Q: What does PBE+D4 give for a neutral Al vacancy (3-fold site) in Al2NP (P3m1) (36-atom cell, from the pure elements) (remark: doubtful: it includes the strain energy of another functional's geometry)?
A: The defect formation energy is 3.26 eV.

Task: estimate the GGA-PBEsol result for a neutral Sb vacancy defect (Vac_Sb) in As4Sb (C2/m) (30-atom cell, Sb-rich) (remark: doubtful: it includes the strain energy of another functional's geometry).
Answer: defect formation energy 1.31 eV

Task: estimate the GGA-PBE result for a neutral Sn-on-S antisite in a sheet of HfSnS2Se2 (36-atom cell, from the pure elements) (remark: doubtful: it includes the strain energy of another functional's geometry).
Answer: defect formation energy 0.94 eV

Task: estimate the GGA-PBE result for neutral antisite Sn on the Ag sublattice (Sn_Ag) in AgLi2Sn (Fm-3m) (32-atom cell, from the pure elements).
Answer: defect formation energy 0.04 eV

Task: estimate the WC result for a neutral interstitial H atom (H_i) in Ba2O6TiZr (P4mm) (30-atom cell, from the pure elements) (remark: doubtful: it includes the strain energy of another functional's geometry).
Answer: defect formation energy 1.03 eV

Task: estimate the rSCAN result for a neutral Si interstitial (Si_i) in GeO4Si (P2_1) (24-atom cell, from the pure elements) (remark: doubtful: it includes the strain energy of another functional's geometry).
Answer: defect formation energy 0.76 eV

Q: What does MACE-MPA-0 (machine-learned potential) give for a neutral Si vacancy defect (Vac_Si) in GeSi (C2/c) (32-atom cell, Ge-rich)?
A: The defect formation energy is 1.85 eV.

Q: What does PET-OMat-S (machine-learned potential) give for neutral antisite K on the In sublattice (K_In) in InKSn (F-43m) (24-atom cell, from the pure elements)?
A: The defect formation energy is 1.19 eV.